DFT (PBEsol) gives ScInO3 (space group R3c) (+2% biaxial strain in the (0001) plane, other dimensions held) a calculated minimum direct energy gap of 2.610 eV.

PBE0 predicts that CaH2O2 (space group P-3m1) (+1.5% biaxial strain in the (0001) plane, other dimensions held) has a calculated minimum direct energy gap of 6.602 eV.